First-principles data

1. Sb₂SnTe₄ in R3̄m, rhombohedral, Ru at the Sb position (Ru_Sb), 1 out of 8: PET-OMat-S (machine-learned potential) (remark: doubtful: it includes the strain energy of another functional's geometry) substitution energy 0.75 eV
2. Mg₉Si₅ in P6₃/m, hexagonal, Ni at the Si position (Ni_Si) (site 2 of 3), 1 out of 10: BEEF-vdW substitution energy 0.36 eV
3. Hf₂Ni₄Si₄Ti in Immm, orthorhombic, Co at the Ni position (Co_Ni), 1 out of 12: r2SCAN meta-GGA substitution energy 0.31 eV
4. fluorite-type platinum dialuminide in Fm3̄m, cubic, Li at the Pt position (Li_Pt), 1 out of 16: HSE06 hybrid DFT (remark: doubtful) substitution energy 3.63 eV
5. AgRh₂Se₄ in I4₁/amd, tetragonal, I at the Se position (I_Se), 1 out of 16: TM (remark: doubtful: it includes the strain energy of another functional's geometry) substitution energy 0.08 eV
6. t-hafnium(IV) oxide, Er at the Hf position (Er_Hf), 1 out of 8: r2SCAN meta-GGA substitution energy 2.26 eV
7. SbScSr in I4/mmm, tetragonal, Ti at the Sc position (Ti_Sc), 1 out of 10: GAM (remark: doubtful: it includes the strain energy of another functional's geometry) substitution energy 0.77 eV
8. Ca₂FeLaO₆ in R3̄, rhombohedral, Co at the Fe position (Co_Fe), 1 out of 4: DFT (PBEsol) (remark: not the ground state) substitution energy 1.85 eV
9. S₂Se₂SnTi in Cm, monoclinic, P at the S position (P_S) (site 3 of 3), 1 out of 12: PET-OMat-S (machine-learned potential) substitution energy 0.81 eV
10. CaLa₂Zn₃ in P4/mmm, tetragonal, Ag at the Zn position (Ag_Zn) (next to 4 Ca and 4 La), 1 out of 12: MACE-MPA-0 (machine-learned potential) substitution energy -0.05 eV
11. Cu₂GaTi₃ in P4/mmm, tetragonal, Al at the Ga position (Al_Ga), 1 out of 4: DFT (PBEsol) substitution energy 0.23 eV
12. NbSnTi₂ in P4₂/mmc, tetragonal, Zr at the Nb position (Zr_Nb), 1 out of 8: PET-MAD-S 1.6 (machine-learned potential) substitution energy -0.13 eV
13. Cr₅CuSe₈ in I4̄m2, tetragonal, Zn at the Cr position (Zn_Cr) (4-fold site), 1 out of 10: DFT (PBEsol) substitution energy -0.99 eV
14. aluminium monoxycarbide (Al₂CO) in R3̄m, rhombohedral, Sn at the Al position (Sn_Al) (next to 6 C), 1 out of 16: DFT (PBEsol) substitution energy 4.42 eV
15. D03 triiron aluminide, As at the Fe position (As_Fe) (next to 8 Fe), 1 out of 24: DFT (PBEsol) substitution energy 0.22 eV
16. Hg2CuTi-type CoGeMn₂, Zn at the Ge position (Zn_Ge), 1 out of 8: DFT (PBEsol) (remark: doubtful) substitution energy 0.54 eV